Computed values

Compound  Case  Method  Remark  Shortest distance from the molecule's H to an inhibitor's O [Å]  h(Ru) of the precursor above the uppermost heavy atom of the unperturbed layer [Å]  Q_Bader(adsorbate) [e]
amorphous SiO2 with 4.1 OH per nm²  bis(ethylcyclopentadienyl)ruthenium adsorbed on a full inhibitor layer of butyltrihydroxysilane (bound by Si(nBu)(OH)3 + H* → SiC4H11O2* + H2O; 2.8 per nm²), 1.45 nm² cell  r²SCAN+rVV10  one patch of a glass that a learned potential made; the slab has a lower form  2.41  0.2  0.01